Computed values

## BaSrAl4 (space group Imm2)
HISS results
theoretical electronic band gap: 0.0 eV

## ZrTiS4Br4 (space group C2)
LDA results
remark: doubtful: it includes the strain energy of another functional's geometry
E_f: -1.3 eV/atom

## Ga5AlN6 (space group P3m1)
HSE06 results
theoretical smallest direct gap: 3.461 eV

## CsRbK2Au2Sb2 (space group Pm)
LDA results
remark: doubtful
reciprocal of the direction-averaged inverse hole effective mass: 1.273 m0

## As1 O4 P1 (space group Cmcm)
GW (G0W0@PBEsol) results
theoretical electronic band gap: 5.7 eV

## scandium titanium boride (ScTiB4) (space group P6/mmm)
PBEsol results
bulk resistivity × MFP, basal plane: 10.53 10⁻¹⁶ Ω m²
out-of-plane (c-axis) ρλ product: 12.51 10⁻¹⁶ Ω m²
Poisson's ratio (Hill): 0.113
longitudinal sound velocity v_l (polycrystalline): 11.50 km s⁻¹
polycrystalline shear wave velocity: 7.595 km s⁻¹
elastic Debye temperature θ_D: 1187 K
lab value: Sc0.5Ti0.5B2 (alloy, P6/mmm): Debye temperature 1060 K (calorimetric)

## Hf1 Mo4 Se9 Te1 (space group P3m1)
r²SCAN+rVV10 results
remark: without LO-TO splitting
highest optical phonon frequency at Γ: 298 1/cm

## chromium germanide (Cr7Ge) (space group Pm-3)
r²SCAN+SOC results
DOS within ~0.2 eV of E_F: 0.760 states/eV per atom

## intermetallic Ti2IrAl2 (space group P-1)
PBEsol results
remark: doubtful: it relaxed to a cell whose proportions differ from the given one's by over 8%
DOS within ~0.4 eV of E_F: 0.748 states/eV per atom
ω_max(Γ) of the simulation cell: 377.6 1/cm

## intermetallic Zr2PdIn (space group P4/mmm)
r2SCAN results
theoretical electronic band gap: 0.0 eV

## lithium magnesium nitride (Li4MgN2) (space group R-3m)
PET-OMat-S (machine-learned potential) results
E_f: -0.4 eV/atom

## hafnium platinum silicide (HfPtSi) (space group P6_3mc)
PET-OMat-S (machine-learned potential) results
E_f: -1.0 eV/atom

## Ge1 Ni2 Ru2 Si3 Sr2 (space group C2), +1.5% equibiaxial strain in (001)
HSE06 results
theoretical electronic band gap: 0.0 eV

## Ge1 Pt1 S1 (space group P2_13)
PBEsol results
remark: doubtful
m_e*: 1.90 m0

## Sn2CGe (space group I-42d)
PBEsol results
volume: 21 Å³/atom

## copper aluminum boride (Cu6Al2B) (space group Fm-3m)
HSE06 results
theoretical electronic band gap: 0.0 eV